Calculated properties

alpha-tungsten diphosphide
functional: MS2
remark: doubtful: it includes the strain energy of another functional's geometry
enthalpy of formation: -0.33 eV per atom